First-principles data

| Crystal | Space group | Case | Theory | Mobility of electrons at 300 K by AMSET [cm²/(V s)] | Seebeck coefficient with 10¹⁹ electrons per cm³ at 300 K by AMSET [μV/K] | Peak power factor with electrons at 300 K by AMSET [μW/(cm K²)] |
|---|---|---|---|---|---|---|
| B1 In3 O6 | No. 176 | temperature: 300, carriers: electrons, doping: 19 | AMSET in r2SCAN with spin-orbit coupling | 78 | -134 | 3.2 |